First-principles data

- BCl3 adsorbed on the bare (111) surface of Si in a (2×2) adatom plus rest-atom reconstruction, coverage 0.65 per nm², reacted: split into BCl2 (on Si) and Cl (on Si), 1 B-Cl bond opened: rev-vdW-DF2//r²SCAN+rVV10 (remark: the same calculation in r2SCAN+rVV10 missed its lab check; other products may be lower) E_ads for reactive adsorption from the gas phase (negative if exothermic) -1.80 eV
- anatase TiO2 (I41/amd) containing 4.6×10²⁰ cm⁻³ substitutional F on O sites (0.781% site fraction), periodic dopants in the neutral charge state, lattice vectors of the r2SCAN-relaxed undoped host: r²SCAN (remark: not checked against measurements) SOC-induced change in EF − E_CBM (undoped host, rigid-band approximation, same electron concentration) 0.000 eV
- BPSG with an atomic ratio B:P:Si = 3:2:14 (modeled as Si28B6P4O75), reaction Si-O + CH3OH → Si-OCH3 + H-O of one molecule with one Si-O bond, one site selected for a low-lying product, d(Si–O) = 1.64 Å, ∠Si–O–P = 137°, attacked Si with 4 O neighbors, leaving O with 1 P and 1 Si: r²SCAN+rVV10 (remark: this method missed its lab check on reaction energies; the glass is a bond-switching model) ΔrE relative to the infinitely separated molecule and glass, negative if exoergic -0.74 eV
- clean Cu2O(111) surface, surface Cu atom (bonded to 2 O, and to Si of the adsorbate; 0.3 Å below the adsorbate-free surface's top heavy atom) beside reacted Si2H6 (split into SiH3 (on Cu and O) and SiH3 (on Cu)), surface coverage 0.81 nm⁻²: PBEsol ΔSCF on r²SCAN+rVV10 geometries (remark: its lab check passed, but had no case like this; another termination may be more stable; the surface is metastable, as it has a lower form; includes a rearrangement of the slab; its calibration, in a metal, may not carry over; other products may be lower; less sure for a transition metal in a compound) Cu 2p3/2 core-level binding energy (CLBE, from the surface's pre-adsorption vacuum level, aligned to one measured peak) 937.77 eV
- hydroxylated β-Ga2O3(010) (5.8 terminal OH/nm², 5.8 bridging OH/nm²), N atom (in C6H18N3Ti; bonded to 2 C and Ti; one of 2 alike) of the adsorbed product of the step O-H* + Ti(NMe2)4 → O-Ti(NMe2)3* + HNMe2, surface coverage 0.73 nm⁻²: r²SCAN+rVV10 (remark: the product may have lower forms) nitrogen–carbon bond length 1.45 Å, nitrogen–titanium bond length 1.94 Å, Δz above the uppermost heavy atom of the adsorbate-free surface 1.9 Å
- monoclinic zirconium dioxide (P2_1/c), C–Cl complex (CO–ClO), charge 0, spin 1/2, on the O site with 4 Zr at a mean 2.21 Å and the O site with 3 Zr at a mean 2.09 Å, about C1 symmetry, nucleus: Zr with 6 O at 2.09 to 2.23 Å, 1 C at 2.27 Å and 1 Cl at 3.24 Å, 2.27 Å from the atom with the most spin: PBEsol on HSE06 geometries (remark: this charge is never the stable one; the isotropic part lacks core polarization) anisotropic component (A∥ − A_iso)/2 of the ⁹¹Zr hyperfine tensor -1.53 MHz
- amorphous multicomponent oxide with In, Ga and Zn cations in a mole ratio of 1:3:6, O atom (neighbours Ga at 1.80 Å (which has 4 O), Zn at 1.91 Å (4 O), Zn at 1.92 Å (5 O); 3.78 Å from the defect) at an O vacancy (charge 0; the missing O was bonded to 2 Ga and 1 Zn; nearest metals Ga at 1.0 Å, Ga at 2.0 Å, Zn at 2.4 Å, Zn at 3.1 Å and Zn at 3.6 Å), broadening = 1 eV, energy calibrated to expt. ZnO peak: r²SCAN with half a core hole (remark: such values missed their lab check; a learned potential made the glass) O K-edge absorption onset at a cross section of 0.25 Mb 532.59 eV, O K-edge XAS centroid (528–548 eV) 538.84 eV, position of the 1st of 2 absorption peaks at the O K edge 536.8 eV, absorption peak position E_peak at the O K edge (peak 2 of 2) 545.6 eV
- a-InGaZnO4 with 6.9 surface OH sites per nm², band of the scissor of CH2 bonded to C and N (mixed with the antisymmetric deformation of CH3 bonded to C; 2 modes per cell) at the reacting site before the step O-H* + O-SiH2(NEt2)* → (O)2SiH2* + HNEt2 (earlier: SiH2(NEt2)2 binds at O-H and loses NEt2 as HNEt2), lateral cell size 1.2 nm²: rev-vdW-DF2 (remark: not checked against measurements; one small patch, and a learned potential made the glass) IR intensity per cell from the dynamic dipole normal to the surface 6.9 km/mol